formula	space group	case	theory	remark	result
ScMnSi	-	(100) film, about 8 Å thick (on the ordered crystal's own axes), with Fe for the outermost Mn	HSE06	doubtful	work function 3.56 eV
GeBi₂Se₄	#166	sheet, 1 layer	HSE12	-	electron affinity 4.74 eV